At the r2SCAN+rVV10 level, bis(cyclopentadienyl)dimethylhafnium adsorbed on a full inhibitor layer of butanal (bound by butanal → C4H7O* + ½ H2; 4.0 per nm²) on pristine W(110) (1.48 nm² surface unit cell) shows a nearest-neighbor distance from the molecule's Hf to inhibitor H of 3.18 angstrom, a h(Hf) of the precursor above the uppermost heavy atom of the unperturbed layer of 3.3 angstrom and a sum of the Bader net atomic charges over the adsorbed molecule of 0.01 e.
At the r2SCAN+rVV10 level, (cyclopentadienyl)trimethoxohafnium adsorbed on a full inhibitor layer of acetic acid (bound by AcOH → C2H3O2* + ½ H2; 7.6 per nm²) on pristine Ru(0001) (1.57 nm² surface unit cell) shows a nearest-neighbor distance from the molecule's Hf to inhibitor H of 3.32 angstrom, a h(Hf) of the precursor above the uppermost heavy atom of the unperturbed layer of 3.7 angstrom and a sum of the Bader net atomic charges over the adsorbed molecule of 0.00 e.